{"compound": "InGa2Al2P5", "space_group": "Cm", "system": "on the lattice of InGa2Al2As5", "method": "PBE", "average electron effective mass [mₑ]": 0.08}
{"compound": "AlFeBi₂O₆", "space_group": "Pmm2", "system": "biaxial ε_∥ = -1%, (001) plane", "method": "rev-vdW-DF2", "remark": "not the ground state; doubtful", "average electron effective mass [mₑ]": 2.21}
{"compound": "AlB7As8", "space_group": "Imm2", "method": "LAK", "average electron effective mass [mₑ]": 0.30}
{"compound": "ordered Hf₀.₅Zr₀.₅Si₀.₅Ge₀.₅Te₄", "system": "2D form, -1% uniaxial strain along the shortest lattice vector", "method": "r2SCAN", "average electron effective mass [mₑ]": 0.41}
{"compound": "ordered CuI₀.₂₅Cl₀.₇₅", "space_group": "P-43m", "system": "biaxial ε_∥ = -3%, (111) plane", "method": "GFN1-xTB (tight binding)", "average electron effective mass [mₑ]": 0.33}
{"compound": "SrPbTi2O6", "space_group": "P4/mmm", "system": "+1.5% biaxial strain in the (001) plane", "method": "PBE", "remark": "doubtful: the result may have an error that comes from the set-up or the analysis", "average electron effective mass [mₑ]": 0.67}
{"compound": "SnCs₂F₆", "space_group": "Fm-3m", "system": "at 5 GPa", "method": "PBEsol", "average electron effective mass [mₑ]": 0.70}
{"compound": "Cd₂PbS₃", "space_group": "Cc", "system": "ordered Cc structure", "method": "RPBE", "remark": "doubtful", "average electron effective mass [mₑ]": 0.98}